| Crystal | System | Functional | Remark | log10 of the reactive sticking coefficient at 300 °C, neglecting site blocking by the layer |
|---|---|---|---|---|
| reaction Ru(acac)2(CO)2* → Ru(acac)2(CO)* + CO* on Ru(0001) precovered with 5.0 CH3 per nm² | 1.59 nm² cell, acac: acetylacetonate | harmonic transition-state theory on r2SCAN+rVV10//rev-vdW-DF2 | the same calculation in rev-vdW-DF2 missed its lab check on clean surfaces' barriers; any barrier to entering the layer is left out; may be too fast, as any rise to the separated fragments isn't counted | 0.0 |